Within r2SCAN, Ni3CoF4Br4 (Cm, monoclinic) (remark: not the ground state) is found to have a net magnetic moment of 0.75 μB/atom.
Cu8Ir (I4/mmm, tetragonal) (+0.75% axial strain in the [110] direction) was studied in PET-MAD-S 1.6 (machine-learned potential), where its lowest optical phonon at the zone centre (negative if imaginary) equals 118.8 cm⁻¹.